First-principles data

Q: What does HISS give for LaMg$_5$Y$_2$ (No. 139)?
A: The computed band gap is 0.00 eV.

Q: What does HSE06 give for Ba$_2$IrO$_6$Sr (No. 12)?
A: The formation energy from the elements is -2.10 eV/atom.

Task: estimate the PET-OMat-S+D3(BJ) (machine-learned potential) result for the neutral V$_{\mathrm{Te}}$ defect (site 1 of 6) in SeTe$_6$Zn$_7$ (No. 160) (42-atom cell, chemical potentials of the pure elements).
Answer: E$_{form}$ 3.09 eV

Q: What does LDA give for the Ge$_{\mathrm{Bi}}$ defect (8-fold site) in BaBi$_2$CaZn (No. 36) (substitution level 1/12) (remark: doubtful: it includes the strain energy of another functional's geometry)?
A: The substitutional energy is 0.59 eV.

Q: What does PBEsol give for the neutral V$_{\mathrm{Ir}}$ defect (site 1 of 3) in CoIr$_2$Sc$_3$ (No. 164) (36-atom supercell)?
A: The electronic density of states near the Fermi level (within about 0.4 eV) is 0.415 states/eV per atom, the total spin moment m$_s$ of the cell is 0.000 μB and the largest local magnetic moment (spin contribution) is 0.000 μB.

Q: What does SCAN give for Li substituting for Al (site 2 of 2) in rhombohedral Al4C3 (R-3m) (1 in 16) (remark: doubtful: the moment doesn't fit the electron count, so bands are partly filled on this k-mesh)?
A: The total spin moment m$_s$ of the cell is 0.925 μB and the largest local magnetic moment (spin contribution) is 0.252 μB.

Task: estimate the PET-OMAD-S (machine-learned potential) result for CaCl$_2$Cs$_2$I$_2$ (No. 139).
Answer: atomic volume 39.2 A^3/atom

Task: estimate the HSE06 result for the Te$_{\mathrm{Sb}}$ defect in AsIn$_4$P$_2$Sb (No. 115) (substitution level 1/4).
Answer: computed widest DOS gap near the Fermi level E$_F$ 0.408 eV and computed energy gap between occupied and unoccupied states 0.000 eV

Task: estimate the r2SCAN+rVV10 result for the Ag$_{\mathrm{W}}$ defect in χ-Co$_3$W (substitution level 1/6).
Answer: electronic density of states near the Fermi level (within about 0.4 eV) 0.761 states/eV per atom, near-E$_F$ spin polarization -32.75 %, total spin moment m$_s$ of the cell 15 μB and largest local magnetic moment (spin contribution) 1.324 μB

Q: What does AM05 give for C$_4$NbTa$_2$Ti (No. 99)?
A: The electronic density of states near the Fermi level (within about 0.4 eV) is 0.320 states/eV per atom.

Task: estimate the optB86b-vdW result for the C$_{\mathrm{O}}$ defect in romarchite (tin monoxide) (substitution level 1/16) (remark: doubtful: it includes the strain energy of another functional's geometry).
Answer: substitutional energy 6.43 eV

Q: What does PET-MAD-S 1.6 (machine-learned potential) give for BC$_3$Ca$_4$Ru$_4$ (No. 107)?
A: The atomic volume is 19.3 A^3/atom.